DFT results

MnTa3O6 (P6322)
functional: r2SCAN meta-GGA
volume: 12.2 Å³ per atom

ordered SrSmGa0.75Al0.25O4(001) (P-1), against: CdTe
functional: band alignment in G0W0 (on r2SCAN's bands)
remark: 4f levels left out
barrier for electrons from CdTe by G0W0: 4.99 eV
barrier for holes from CdTe by G0W0: -0.45 eV
limiting barrier from CdTe by G0W0: -0.45 eV

lithium iron oxide LiFeO2 (P6_3mc)
functional: HSE06 hybrid DFT
largest atomic moment: 4.02 μB
magnetisation: 1.53 T
measured: LiFeO2 (tetragonal, I41/amd): ordered moment = 4.5 μB (for Fe, 77 K)

gallium niobium oxide GaNbO4 (C2/m), (001) face
functional: r2SCAN meta-GGA
semilocal electron affinity: 3.36 eV
semilocal ionisation energy: 7.49 eV